Computed values

The reaction O-H* + HfCl4 → O-HfCl3* + HCl on monoclinic HfO2(001) (aminated, bridging NH2: 3.8 nm⁻², bridging OH: 3.8 nm⁻²) (1.06 nm² surface unit cell) was studied in ωB97M-V//r2SCAN+rVV10 (remark: not checked against measurements; the slab has a lower form), where its energy of the adsorbed products relative to the separated reactants equals -2.41 eV, its reaction energy from the separated reactants to the separated products equals -1.91 eV and its desorption energy of the gaseous by-product equals 0.50 eV.